Calculated properties

When a film of hexagonal La(0001) on Ge₂Sb₂Te₅(0001) is calculated with r2SCAN+rVV10 with HSE06 band edges (remark: this method failed a lab check: a barrier's change between two metals on one substrate), the Schottky barrier to the conduction band is 0.14 eV and the Schottky barrier to the valence band is 0.19 eV.
When VRh3 on GaAs(110) is calculated with r2SCAN with HSE06 band edges (remark: this method failed its lab check), the Schottky barrier to the conduction band is 0.57 eV and the Schottky barrier to the valence band is 0.66 eV.
When La₂O₂Se(011̄1) with a NaInSe₂(101̄4) overlayer is calculated with r2SCAN+rVV10 with HSE06 band edges, the valence band offset (NaInSe₂ relative to La₂O₂Se) is 0.12 eV and the conduction band offset (NaInSe₂ relative to La₂O₂Se) is -1.36 eV.
We ran r²SCAN on TiPt₈ in contact with 6H-SiC(0001) and found that its interfacial energy is 0.48 J/m^2.